First-principles data

According to GFN1-xTB (tight binding), GaAl3SbAs3 (space group P3m1) has an average volume per atom of 23 Å³ per atom.

According to SevenNet-l3i5 (machine-learned potential), Ni3Mn7 (space group C2/m) (remark: not the ground state) has an average volume per atom of 11 Å³ per atom.